Simulation summary

According to r2SCAN shifted to the HSE06 gap, AuI4KO12 (P1, triclinic) has an onset of direct absorption at 1 per μm of 3.64 eV, a calculated onset above band gap of 0.05 eV, an onset of direct absorption at 10 per μm of 3.79 eV, a direct absorption at 589 nm of 0.00 per μm and an efficiency of an ideal solar cell 0.5 μm thick by direct absorption of 0.7 %.
According to DFT-r2SCAN, Ga3Mg2Zn (Cm, monoclinic) has a plasma frequency of 5.61 eV, a rms Fermi velocity of 10.5 ×10⁵ m/s, a resistivity times mean free path of 17.2 ×10⁻¹⁶ Ω m², a lowest plasma frequency of 4.76 eV, a highest plasma frequency of 6.16 eV and a resistivity times mean free path along best axis of 14.1 ×10⁻¹⁶ Ω m².
According to DFT-r2SCAN, Ba5BiPd2 (I4/mcm, tetragonal) has an electrons outside the atoms per formula unit of 0.06.
According to r2SCAN+rVV10, C30H28CuN8O6S2 (P-1, triclinic) has an electron mass (at 16° from [110]) of 16 m_e.